N on Si's site with added H near the interface of nitrided SiO2 on Si(001), located in Si, interface 1 at a distance of 7.6 Å / HSE06 (remark: one site in one model; this method missed its lab check) / Fermi-contact term A_iso for Si-29, atom of highest spin density, q = +1 -93.7 MHz